* PrZn₃ (2 1 1) surface (space group Pnma): r2SCAN meta-GGA specific surface energy 1.10 J/m2
* Li5InO4 (space group Pmmn), (010) surface: r2SCAN meta-GGA specific surface energy 0.77 J/m2
* GaTcO₄ (3 1 2) surface (space group I4₁md): r2SCAN meta-GGA specific surface energy 1.20 J/m2
* Sc₂BiTe (202̄1) surface (space group P6₃/mmc): r2SCAN meta-GGA specific surface energy 0.70 J/m2